## monazite-type BiPO4 (P21/c), Ge substituting for P, 1 in 4
r2SCAN results
a: 6.562 Å
cell parameter along the b axis: 7.101 Å
cell parameter along the c axis: 8.095 Å
average bond length at the dopant site (4 nearest neighbors): 1.757 Å
relative variation of the volume per atom: 2.247 %

## Nb2Mn3Ge (R-3m)
PBEsol results
a: 4.814 Å
cell parameter along the c axis: 11.97 Å